DFT results

ordered MoSe0.5S1.5 (space group P3m1, no. 156) / r2SCAN+rVV10 / mean Mo on-site force constant 401 N/m / mean Se on-site force constant 202 N/m / mean S on-site force constant 204 N/m